Calculated properties

When one F atom replacing one O atom in amorphous In-Ga-Zn oxide (In:Ga:Zn atomic ratio 3:1:2) (site-averaged value) is calculated with HISS + transition-state theory with r2SCAN prefactors (remark: a learned potential made the glass; not checked against measurements; a lower hop is often missed; one hop doesn't show how mobile it is), the log10 of the F hopping rate in s⁻¹ over the lowest barrier, charge state +1, at 100 °C is -3.5, the log10 of the F hopping rate in s⁻¹ over the lowest barrier, charge state +1, at 250 °C is 1.1 and the log10 of the F hopping rate in s⁻¹ over the lowest barrier, charge state +1, at 400 °C is 3.6.